Simulation summary

Cs3RhCl6 (R-3) was studied in DFT-HSE06, where its effective mass of electrons equals 1.16 mₑ.